Calculations on a surface Co atom (bonded to 9 Co, and to C of the adsorbate; 0.1 Å above the adsorbate-free surface's top heavy atom; one of 3 alike) beside reacted ZnMe2 (split into CH3Zn (on Co) and CH3 (on Co)) on bare Co(0001) (coverage 1.19 per nm²) with PBEsol ΔSCF on r2SCAN+rVV10 geometries (remark: its lab check passed, but had no case like this; its calibration, in a metal, may not carry over; other products may be lower; about the mean of a spin-split line) yield a Co 2p3/2 binding energy (referenced to the Fermi level, calibrated to one measured line) of 778.21 eV.